{"compound": "(0 0 1)-oriented tetragonal Al8Ti surface", "space_group": "I4/mmm", "system": "3.9-Å-thick slab", "method": "r2SCAN meta-GGA", "work function [eV]": 4.38}
{"compound": "orthorhombic Fe5RuSi3Ti3", "space_group": "Imm2", "method": "r2SCAN meta-GGA", "energy of formation [eV per atom]": -0.58}
{"compound": "(1 1 0)-oriented tetragonal Ca3Pd4Zr surface", "space_group": "P4/mmm", "system": "7.2-Å-thick slab", "method": "HSE06 hybrid DFT", "calculated band gap [eV]": 0.00}
{"compound": "orthorhombic F2KO2P", "space_group": "Pnma", "system": "neutral O self-interstitial, 24-atom supercell", "method": "DD-r2SCANH", "calculated widest gap near the Fermi level [eV]": 10.80, "calculated gap between filled and empty levels [eV]": 10.80}
{"compound": "(0 0 1)-oriented orthorhombic C2UW surface", "space_group": "Pnma", "system": "5.5-Å-thick slab", "method": "r2SCAN meta-GGA", "work function [eV]": 4.88}
{"compound": "(11-20)-oriented rhombohedral FrLuSe2 surface", "space_group": "R-3m", "system": "6.2-Å-thick slab", "method": "r2SCAN+rVV10", "ionization potential [eV]": 3.99}
{"compound": "rhombohedral Ga4PtRu3", "space_group": "R-3m", "system": "Si replacing Ga (14-fold site), 1 in every 16 substituted", "method": "DFT (PBEsol)", "density of states within about 0.4 eV of the Fermi level [states/eV per atom]": 0.361}
{"compound": "tetragonal AsSiTe2Zr2", "space_group": "P-4m2", "method": "DFT-LDA", "density of states within about 0.4 eV of the Fermi level [states/eV per atom]": 0.293}
{"compound": "hexagonal PdSrTe", "space_group": "P-6m2", "system": "neutral antisite Pd on the Te sublattice (site 1 of 2), 36-atom host supercell, chemical potentials taken from the elemental phases", "method": "optB88-vdW", "remark": "doubtful: it includes the strain energy of another functional's geometry", "defect formation energy [eV]": 2.00}
{"compound": "tetragonal BNiRh2Sc", "space_group": "P4/mmm", "system": "neutral vacancy on the Rh sublattice, 30-atom supercell", "method": "HSE06 hybrid DFT", "density of states within about 0.4 eV of the Fermi level [states/eV per atom]": 0.152}
{"compound": "monoclinic Ir2K2SeTe3", "space_group": "Cm", "method": "r2SCAN meta-GGA", "hole mass (harmonic mean over directions) [m_e]": 1.075, "energy of mixing from KIrTe2 and KIrSe2 in the R-3m structure [meV/atom]": 14.80}
{"compound": "V5GaAl2", "space_group": "I4/mmm", "system": "(100) surface, 9.1 Å film", "method": "r2SCAN+SOC", "density of states within about 0.2 eV of the Fermi level [states/eV per atom]": 0.812}
{"compound": "rhombohedral Ba7Ir2S12Sr", "space_group": "R32", "method": "r2SCAN meta-GGA", "density [g/cm³]": 5.125, "mean distance to the nearest neighbour [Å]": 2.690, "lattice constant a [Å]": 11.85, "lattice constant c [Å]": 14.54, "mean distance from Ba to its 6 nearest neighbours [Å]": 3.187, "mean distance from Sr to its 6 nearest neighbours [Å]": 2.946}
{"compound": "tetragonal CoFe5Ni4", "space_group": "P4/mmm", "system": "Li replacing Ni (site 2 of 2), 25% Li substitution", "method": "HSE06 hybrid DFT", "density of states within about 0.4 eV of the Fermi level [states/eV per atom]": 0.461, "spin polarisation near the Fermi level [%]": -56.09, "net spin moment of the cell [μB]": 19.29, "largest spin moment on one atom [μB]": 3.259}
{"compound": "triclinic Mo2STe7W2", "space_group": "P1", "system": "neutral H interstitial, 24-atom host supercell, chemical potentials taken from the elemental phases", "method": "DFT-LDA", "remark": "doubtful: it includes the strain energy of another functional's geometry", "defect formation energy [eV]": 0.01}
{"compound": "(1 1 0)-oriented triclinic Br2Ca3O4Si surface", "space_group": "P-1", "system": "8.8-Å-thick slab", "method": "HSE06 hybrid DFT", "remark": "doubtful: it includes the strain energy of another functional's geometry", "surface energy [J/m²]": 0.59}